Q: What does r²SCAN give for tetragonal Nb$_2$TiSi$_2$ [P4/mbm, no. 127]?
A: The formation energy is -0.82 eV/atom.

Task: estimate the SCAN+rVV10 result for KAlTe2 [P42/m].
Answer: formation energy -0.79 eV/atom